First-principles data

tetragonal BaSr3Cl4F4 in I4mm / r2SCAN / enthalpy of formation: -3.45 eV atom⁻¹
chalcopyrite MgSiN2 / MS0 / enthalpy of formation: -1.24 eV atom⁻¹